crystal & symmetry & case & method & remark & result & experiment \\
\hline
Cr$_3$Nb$_2$Ti$_3$N$_8$ & Pm & - & r2SCAN & - & DOS within ~0.4 eV of E$_F$ 0.323 states/eV per atom; spin polarization near E$_F$ -16.15 %; maximum local spin moment 2.169 Bohr magnetons & - \\
Eu2Au2Pb & P4/mbm & - & PBE+U & - & maximum local spin moment 6.750 Bohr magnetons & - \\
Hf2Si3C5 & R3m & +3% biaxial strain in the (0001) plane & PBE & - & harmonic mean of the directional hole effective masses 0.660 mₑ; ΔE vs. the undeformed cell 22.81 meV atom⁻¹; mean in-plane stress σ$_∥$ (positive = tensile) 9.142 GPa & - \\
Co21In2B6 & Fm-3m & - & PBE & - & maximum local spin moment 1.750 Bohr magnetons & - \\
Nb$_2$O$_5$ & P2$_1$/m & -2.4% [100] uniaxial strain & LDA & - & computed energy band gap 2.6 eV & Nb2O5 (phase not stated): band gap = 3.4 eV (n-type) \\
SnGe$_3$Te$_4$ & Cmmm & - & SevenNet-0 (machine-learned potential) & - & heat of formation -0.2 eV atom⁻¹ & - \\
MoSi2 & P6/mmm & - & LDA (VWN)+SOC & - & computed energy band gap 0.0 eV & - \\
Al$_3$InP$_4$ & Pm & - & HSE06@PBE & - & computed energy band gap 2.3 eV & - \\
TiNi$_2$Li$_2$O$_5$ & C2 & - & PBE+U & - & a-axis lattice constant 5.159 Å; lattice parameter b 14.54 Å; c lattice constant 5.190 Å; β angle of the conventional unit cell 111.5 degrees & - \\
GeSi3C6 & Cm & - & MACE-MPA-0 (machine-learned potential) & doubtful: this method may have relaxed the cell to another structure than the given one & heat of formation 0.4 eV atom⁻¹ & - \\
BN & Fmm2 & +4.5% biaxial strain parallel to (010) & GFN1-xTB (tight binding) & - & lowest zone-centre optic mode frequency (negative when imaginary) 662.4 cm^-1 & - \\
AgCu2AuSn2 & I4mm & +2% biaxial strain in the (100) plane & revPBE+D3(BJ) & - & DOS within ~0.2 eV of E$_F$ 0.343 states/eV per atom & - \\
B20 NiSi & - & - & LAK & - & DOS at E$_F$ 0.308 states/eV per atom & - \\
MgHgSeTe & Pmm2 & - & PBE & - & Voigt–Reuss–Hill shear modulus 13.51 GPa; Young's modulus (Voigt–Reuss–Hill average) 36.23 GPa; ν$_H$ 0.341; polycrystalline longitudinal sound velocity 3.167 km s⁻¹; polycrystalline transverse sound velocity 1.555 km s⁻¹ & - \\
HfO$_2$ & - & sheet & PET-OMAD-S (machine-learned potential) & - & lowest zone-centre optic mode frequency (negative when imaginary) 261.6 cm^-1 & - \\
PbSi$_3$C$_2$Ge$_2$ & Cmm2 & - & GFN1-xTB (tight binding) & - & mean atomic volume 17 A^3/atom & - \\